With HSE06 on r2SCAN geometries, we obtain for a Ga atom (bonded to 4 O at 1.85 to 1.88 Å) in amorphous mixed oxide of indium, gallium and zinc in the atomic proportions 3:1:2 (quenched sample no. 1, free of defects) (remark: such values missed their lab check; a learned potential made the glass) a quadrupole coupling C_Q of ⁷¹Ga of 14.3 MHz.

Calculations on TlTe in I4/mcm, #140 (r2SCAN-relaxed structure) with LAK + Boltzmann transport with a constant mean free path (remark: the same calculation in r2SCAN missed its lab check; without dispersion, so weakly bound layers or chains may lie too far apart; a component's sign depends on the scattering that is assumed; so anisotropic that a polycrystal's value can lie far from the mean) yield an ordinary weak-field Hall coefficient at 295 K (negative if electron-like) (field along a) of 18.7 ×10⁻¹⁰ m³/C, an ordinary weak-field Hall coefficient at 295 K (negative if electron-like) (field along c) of 45.0 ×10⁻¹⁰ m³/C and an ordinary weak-field Hall coefficient at 295 K (negative if electron-like) (averaged over directions) of 27.5 ×10⁻¹⁰ m³/C.

Calculations on CH2C_ad → CHC_ad + H_ad on IrSi (011) (Si-terminated, axes b < a < c) with RPBE//rev-vdW-DF2 (remark: not checked against measurements) yield a reaction energy (each species adsorbed separately) of 0.53 eV.

With DFT-LDA, we obtain for a stack of two identically oriented WSe2 monolayers with an interlayer registry halfway between AbA BcB and AbA CaC (biaxial strain of +4%, stacking sequence read from the bottom up, capital letters denote anions) (remark: not checked against measurements) an energy relative to AbA BcB stacking of 22.33 meV per unit cell and an interlayer spacing between the facing atomic planes of 3.145 Å.

With PBE0-D3(BJ)/SMD//B3LYP-D4, we obtain for the aqueous reaction of H2O2 with GeH2(OH)-GeH3 (a model cluster for germanium) that oxidizes the Ge–Ge bond (explicit solvation by 3 extra waters, 1 molar etchant, oxidation in more than one elementary step) (remark: this method missed its lab check; in ωB97M-V/SMD it lies below a neighboring minimum, so is no barrier from that side) a Gibbs energy of the first transition state relative to the separated reactants (Ge-O forms and 2 H transfers, 25 °C) of 87.3 kJ/mol.

With CCSD(T)//ωB97X-D3(BJ), we obtain for the gas-phase ion-pair formation e⁻ + NbFCl3 → NbFCl2⁺ + Cl⁻ + e⁻ (remark: not checked against measurements) a thermochemical threshold energy at 0 K of 8.68 eV.

With a mean-field microkinetic model on optB88-vdW//rev-vdW-DF2 (worse than guessing on published processes), we obtain for thermal ALD of RuAl on Al-terminated RuAl(100) from Ru(Me-amd)2(CO)2, then Al(N(CH3)2)3, then H2 (doses: 10 Pa for 2 s then 100 Pa for 10 s then 100 Pa for 10 s, with 5 s purges, Me-amd: N,N'-dimethylacetamidinate) (remark: this model missed its lab check; depends on steps whose barriers are unknown; growth from the precursor alone may be false; the precursor already loosens a ligand as it lands; the model has no sink for the precursor's carbon, so any that stays limits growth; the cycles deposit an excess of the co-reactant's metal, with solid C favoured; the co-reactant alone keeps depositing its own metal) a net Al growth per cycle (300 °C) of 15 atoms/nm² and a net Ru growth per cycle (300 °C) of 0.00 atoms/nm².

Calculations on Si-O bond breaking by H2O, with assistance from NH3, in the water-solvated Si(OH)3-OSi(OH)3 cluster model of SiO2 (3 extra explicit H2O, [etchant] = 1 M, associative pathway) with r2SCAN-D4/SMD//B3LYP-D4 (remark: this method missed its lab check) yield a Gibbs energy of the reactant complex relative to the separated reactants (25 °C) of -16.2 kJ/mol, a Gibbs energy of the first transition state relative to the separated reactants (Si-O forms and H transfer, 25 °C) of 33.6 kJ/mol, a Gibbs energy of the intermediate relative to the separated reactants (adduct, 25 °C) of 24.4 kJ/mol, a Gibbs energy of the second transition state relative to the separated reactants (Si-O breaks, 25 °C) of 44.5 kJ/mol and a Gibbs energy of the product complex relative to the separated reactants (25 °C) of 1.4 kJ/mol.

Calculations on H interstitial in amorphous In-Zn-O (In:Zn = 1:3) (EF − E_CBM = 0, Δμ = 0 with respect to ½H2) with r2SCAN meta-GGA (remark: a learned potential made the glass; not checked against measurements) yield a standard deviation over sites of the formation energy (charge +1) of 0.20 eV.

Calculations on 2H-MoSe2 (P63/mmc) with P on 2.08% of the Se sites (6.7×10²⁰ cm⁻³) (bulk layered crystal, periodic array of neutral dopants, at the undoped r2SCAN+rVV10 lattice, no spin-orbit coupling) with LAK on r2SCAN+rVV10 geometries (remark: not checked against measurements) yield a band velocity relative to the undoped band's (corrected for the array's band folding, at the Fermi surface) of 0.96, a spectral weight kept by the unfolded band (at the Fermi surface) of 73 %, a share of the band on P (at the Fermi surface) of 5.9 % and a share of the band on the replaced atom before doping (at the Fermi surface) of 0.5 %.

Calculations on a Hf atom (bonded to 5 O at 1.96 to 2.69 Å and 1 Pt at 2.62 Å; 2.5 Å into the monoclinic HfO2(010) from the electrode's outer plane) in a stack of monoclinic HfO2(010) between Pt(111) electrodes with LAK ΔSCF on r2SCAN geometries (remark: atoms' shifts narrowly missed their lab check; one small model of the interface; the shift's zero is unsure by a few tenths of an eV; the frozen core made Hf's shifts 21% too large in test molecules) yield a core-level Hf 4f binding-energy shift (relative to the mean line 3 to 5.5 Å from the metal in the monoclinic HfO2(010)) of -0.79 eV.

With a collision-limit estimate on PBE0-D3(BJ) with Lindemann falloff, we obtain for the gas-phase reaction Al(MeCp)(CH3)2 → Al(CH3)2 + MeCp (remark: not checked against measurements) a log10 of an upper bound on the rate constant in s⁻¹ (300 °C, in 100 Pa of N2) of -9.1.

Calculations on AlEt3 adsorbed on bare Mo(110) (coverage 0.89 × 10¹⁴ cm⁻², molecular state) with r2SCAN+rVV10 (remark: at best metastable, as a reacted form is lower in r2SCAN+rVV10) yield a deformation energy of the surface of 0.21 eV, a deformation energy of the adsorbate of 0.62 eV, an interaction energy of the deformed adsorbate and surface of -3.43 eV and a nonlocal dispersion term of the adsorption energy of -0.81 eV.

Calculations on the 8-formula-unit anatase TiO2 cell containing 2 La_Ti and 1 oxygen vacancy (V_O) (lowest-energy config. found, stress σ = 0, s.g. P1, ideal anatase axes a ≤ b) with PBEsol on r2SCAN+rVV10 geometries (remark: not checked against measurements; the anatase cell is probably only metastable; the anatase cell is partly reconstructed) yield a mean Born effective charge of Ti along a of 5.43 e, a mean Born effective charge of Ti along b of 4.78 e, a mean Born effective charge of Ti along c of 4.70 e, a mean Born effective charge of La along a of 4.63 e, a mean Born effective charge of La along b of 4.25 e and a mean Born effective charge of La along c of 4.76 e.

With ωB97M-V//ωB97X-D3(BJ), we obtain for the gas-phase dissociation 4-CF3C6H4NH2⁺ → C7H5F3N⁺ (SMILES [NH]c1ccc(C(F)(F)F)cc1) + H (parent molecule: 4-(trifluoromethyl)aniline) (remark: not checked against measurements) a dissociation energy at 0 K of 4.37 eV.

With dielectric-dependent range-separated hybrid r2SCAN, we obtain for substrate-free 1L 2H-WS2 with one B adatom (remark: such values missed their lab check) a transition level above valence band (+2/+1) of -0.07 eV, a transition level below conduction band (+2/+1) of 2.99 eV and a transition level relative to the vacuum level (+2/+1) of -6.50 eV.